DFT results

Ti5Al2C2N [R-3m] was studied in DFT (LDA), where its density of states N(E) averaged over approximately EF ± 0.2 eV equals 0.411 states/eV per atom.
Bi₄Sb₂Se₉ [#8] was studied in HLE16, where its computed direct band gap equals 0.872 eV.
Within SCAN, MgScCuZn [#215] is found to have a computed bandgap of 0.00 eV.
Within DFT-PBEsol, hexalithium uranate [#166] (uniaxial strain ε = +1% along [1-100]) is found to have a strain energy of 0.352 meV atom⁻¹ and a uniaxial stress (tension positive) of 1.003 GPa.